Simulation summary

A (110) film of Pt4Pd5Zn4 (about 14 Å thick (on the ordered crystal's own axes), with Au for the outermost Pt) was studied in optB88-vdW, where its theoretical electronic band gap equals 0.00 eV.